transition-state theory on optB88-vdW//r²SCAN+rVV10 predicts that the reaction HfCl4 → HfCl3* + Cl* on bare TiC(100) surface (10 Pa gas pressure, 1.21 nm² cell) (remark: r2SCAN+rVV10 missed its lab check on sticking probabilities; the product can fall back, so it assumes a further step that takes 1 s) has a log₁₀ of the net reaction rate per surface site (s⁻¹) at 150 °C, side reactions ignored of -16.1, a log₁₀ of the net reaction rate per surface site (s⁻¹) at 250 °C, side reactions ignored of -12.7, a log₁₀ of the net reaction rate per surface site (s⁻¹) at 350 °C, side reactions ignored of -10.5 and a log₁₀ of the net reaction rate per surface site (s⁻¹) at 450 °C, side reactions ignored of -8.8. HSE06-D3(BJ)//r²SCAN+rVV10 with a ωB97M-V cluster correction predicts that the etch step (*N)2(*NH)SiF + H2S(g) → (*N)2SiF(SH)···*NH2 (H2S adding across the Si-N back bond (to *NH)) on β-Si3N4(0001) with 6.0 NH2 and 6.0 NH per nm² (1.50 nm² cell) (remark: not checked against measurements) has a binding energy of the reactant to the surface (negative if bound) of -0.31 eV and an E(product) − E(separated reactants) of 1.06 eV. CCSD(T)//PBE0-D3(BJ) predicts that the gas-phase reaction Mo2O2Cl8 → 2 MoOCl4 (remark: not checked against measurements) has a ΔH$_{diss}$(298 K) of 42.6 kJ mol⁻¹. HSE06 gives wurtzite GaN with Ti on 12.5% of the cation sites and compensating vacancies on 4.17% of the cation sites (stress-free, one quasi-random Ga40Ti6N48 cell) (remark: not checked against measurements) an electromechanical coupling coefficient k_t² of 2.6 %. r²SCAN+rVV10 on rev-vdW-DF2 geometries predicts that an ordered monolayer of the carboxylic acid C7H6O2 (R-COOH → RCOO* + ½ H2, R = phenyl) on unmodified cobalt (0001) (Γ = 3.17 molecules nm⁻², 1/cell) (remark: this kind of calculation missed its lab check; such changes were mostly too negative) has a work function change upon coating of -1.57 eV. PBE0-D3(BJ) predicts that the gas-phase reaction GeCp2 → GeCp + Cp (remark: not checked against measurements) has a reaction enthalpy for bond cleavage at 298 K of 271.4 kJ mol⁻¹ and a reaction entropy at 298 K and 1 bar of 186 J/(mol K). r2SCAN gives a Ga atom (bonded to 5 O; 2.42 Å from the defect) at an O vacancy (charge +2; the missing O was bonded to 3 Ga; nearest metals Ga at 2.3 Å, Ga at 2.4 Å, Ga at 2.7 Å, Ga at 3.0 Å and Ga at 3.3 Å) in Ga$_{2}$O$_{3}$ (amorphous) (remark: such values missed their lab check; a learned potential made the glass; the sign means little, as η is near 1) a gallium-71 quadrupolar coupling C_Q of 16.6 MHz and an asymmetry parameter of the nuclear quadrupole interaction of 0.98. r²SCAN-D4/SMD//B3LYP-D4 with 12 explicit outer waters gives 1:1 complex formation in water (MoO$_{2}$(OH)$_{2}$(H$_{2}$O) + H$_{3}$PO$_{4}$ ⇄ MoO$_{2}$(H$_{2}$PO$_{4}$)(OH)(H$_{2}$O)$_{2}$) (ligand, in any protonation state: phosphate) (remark: not checked against measurements, and ωB97M-V/SMD's mean absolute error on binding constants is 1.8 log units) a logarithmic equilibrium constant log K at 25 °C of 0.9. harmonic transition-state theory on r²SCAN+rVV10//rev-vdW-DF2 gives the reaction Ru(Me-amd)2(CO)* → Ru(Me-amd)(CO)* + Me-amd* on Ru(0001) (Me-amd: N,N'-dimethylacetamidinate) (remark: the same calculation in rev-vdW-DF2 missed its lab check on barriers) a base-10 logarithm of the forward reaction rate constant in s⁻¹ at 200 °C of 9.0, a base-10 logarithm of the forward reaction rate constant in s⁻¹ at 300 °C of 10.1, a base-10 logarithm of the forward reaction rate constant in s⁻¹ at 400 °C of 10.8 and a log10 k$_{b}$ (s⁻¹ per site, unit coverages) at 300 °C of 4.1. r2SCAN predicts that substitutional C on the O site (C$_\text{O}$) in monoclinic HfO$_{2}$ (charge +3, at a 3-fold site of O, C1 symmetry, atom: the defect's C, with 2 O and 3 Hf as neighbours) has an on-site force constant along the stiffest axis (all other atoms fixed) of 31.4 eV/Å², an on-site IFC (intermediate axis, other atoms fixed) of 26.6 eV/Å² and a lowest eigenvalue of the single-atom Hessian (all other atoms frozen) of 10.4 eV/Å². HSE06+rVV10 on r²SCAN+rVV10 geometries gives a single Pd adatom on free-standing pristine graphene under 4% biaxial tensile strain (remark: the same calculation in r2SCAN+rVV10 missed its lab check) an E$_{bind}$ at the most favourable binding site, free-atom reference, positive when bound of 1.44 eV and a relative energy of the permeation transition state (reference: isolated atom) of 8.45 eV. r2SCAN gives N occupying the oxygen site in underdense a-InGaZnO$_{4}$ (ρ = 4.75 g cm⁻³) (original O-site coordination: 1 Ga + 2 In at 1.82, 2.07 and 2.17 Å, respectively) (remark: a learned potential made the glass; not checked against measurements, and a related check on crystals missed; one site in one model) a trap level E$_{t}$ − E$_{v}$ (+/-) of 0.76 eV.